Computed values

Formula & Space group & Method & Result \\
\hline
Ta$_{4}$WMo & P4/mmm, No. 123 & PET-OMat-S (machine-learned potential) & G$_{Hill}$ 54.11 GPa; E$_{Hill}$ 149.5 GPa; single-crystal elastic constant C11 311.3 GPa; single-crystal elastic constant C12 161.6 GPa; single-crystal elastic constant C13 161.7 GPa; single-crystal elastic constant C33 297.3 GPa \\
Ba$_{2}$SrPbTe$_{2}$S$_{2}$ & P2/m, No. 10 & PET-MAD-S 1.6 (machine-learned potential) & G$_{Hill}$ 23.53 GPa; E$_{Hill}$ 58.67 GPa; highest Gamma-point phonon wavenumber of the calculated cell 179.2 1/cm; VRH Poisson's ratio 0.246; polycrystalline longitudinal elastic wave velocity v$_{l}$ 3.647 km s⁻¹; polycrystalline transverse sound velocity 2.116 km s⁻¹ \\
ScRhCuAl & F$\bar{4}$3m, No. 216 & PET-OMAD-S (machine-learned potential) & G$_{Hill}$ 43.27 GPa; E$_{Hill}$ 117.4 GPa; single-crystal elastic constant C11 169.8 GPa; single-crystal elastic constant C12 119.0 GPa; single-crystal elastic constant C44 61.81 GPa; VRH Poisson's ratio 0.356 \\
WCu$_{2}$Al & P4mm, No. 99 & EAM (force field) & G$_{Hill}$ 41.11 GPa; E$_{Hill}$ 109.7 GPa; single-crystal elastic constant C11 155.0 GPa; single-crystal elastic constant C12 81.17 GPa; single-crystal elastic constant C13 95.62 GPa; single-crystal elastic constant C33 138.8 GPa \\
Mo$_{2}$Al & P6$_{3}$/mmc, No. 194 & SevenNet-l3i5 (machine-learned potential) & G$_{Hill}$ 27.28 GPa; E$_{Hill}$ 78.29 GPa; single-crystal elastic constant C11 250.1 GPa; single-crystal elastic constant C12 184.1 GPa; single-crystal elastic constant C13 150.3 GPa; single-crystal elastic constant C33 334.4 GPa \\
CdInBiTe & R3m, No. 160 & PBEsol & G$_{Hill}$ 14.65 GPa; E$_{Hill}$ 38.89 GPa; single-crystal elastic constant C11 60.73 GPa; single-crystal elastic constant C12 28.13 GPa; single-crystal elastic constant C13 23.69 GPa; single-crystal elastic constant C33 65.62 GPa \\
Ag$_{2}$ZnSiSe$_{4}$ & Pmn2$_{1}$, No. 31 & PET-OMat-S+D3(BJ) (machine-learned potential) & G$_{Hill}$ 16.54 GPa; E$_{Hill}$ 45.05 GPa; highest Gamma-point phonon wavenumber of the calculated cell 422.6 1/cm; VRH Poisson's ratio 0.362; polycrystalline longitudinal elastic wave velocity v$_{l}$ 3.743 km s⁻¹; polycrystalline transverse sound velocity 1.740 km s⁻¹ \\
ScAu2Sb & I4/mmm & PET-MAD-S 1.6 (machine-learned potential) & G$_{Hill}$ 19.29 GPa; E$_{Hill}$ 54.60 GPa; single-crystal elastic constant C11 129.6 GPa; single-crystal elastic constant C12 95.24 GPa; single-crystal elastic constant C13 87.52 GPa; single-crystal elastic constant C33 170.5 GPa \\